DFT results

1. Pt7Ag6(10-11) slab in R-3m, 4.5 Å film: r²SCAN work function 4.80 eV
2. Co3PtPd2 in C2/m: EAM (force field) bulk modulus 216 GPa
3. Ta2CrMn3 in R-3m: SevenNet-l3i5 (machine-learned potential) shear modulus (Hill average) 56.79 GPa, Young's modulus (Hill average) 156.3 GPa, elastic constant C11 290.3 GPa, elastic constant C12 183.3 GPa, elastic constant C13 157.8 GPa, elastic constant C33 315.7 GPa
4. KPO2H2 in C2/c, germanium atom occupying a phosphorus lattice site, 1 in 4: mBJ net spin moment of the cell 1 μB, largest spin moment on one atom 0.503 μB
5. Zr4N3 in I4/mmm: r²SCAN density of states within about 0.4 eV of the Fermi level 0.467 states/eV per atom
6. Ba4GeTeBr2 in P2/m: PBEsol shear modulus (Hill average) 12.85 GPa, Young's modulus (Hill average) 32.38 GPa, Poisson's ratio (Hill average) 0.260, longitudinal speed of sound in a polycrystal 2.855 km/s, transverse speed of sound in a polycrystal 1.626 km/s, elastic Debye temperature 158.9 K
7. Hf2Au3(110) slab in I4/mmm, 4.9 Å film: PBEsol surface energy 1.48 J/m2
8. La5IrGa2(010) slab in Pbam, 12.1 Å film: r2SCAN+SOC (remark: doubtful: it includes the strain energy of another functional's geometry) surface energy 0.84 J/m2